Calculated properties

With HSE06, we obtain for SiGa (space group Amm2) a formation energy of 0.3 eV atom⁻¹.

Calculations on RbNa2H3 (space group Immm, no. 71) with HSE06 yield a formation energy of -0.2 eV atom⁻¹.